Crystal & Space group & System & Functional & Density of states within about 0.4 eV of the Fermi energy [states/eV per atom] \\
\hline
GaAuBa & P2₁3, cubic & - & optB88-vdW & 0.408 \\
merenskyite (PdTe₂) & - & Cd-for-Pd substitution (CdPd), doped with 16.7% cadmium & MS-B86bl & 0.479 \\
LaZnAl2Si & I4mm & neutral Si-on-Zn antisite, 25-atom cell & AM05 & 0.431 \\
ScNi4Ga & F-43m & Au substituting for Ni, 1 in 16 & PBEsol & 0.772 \\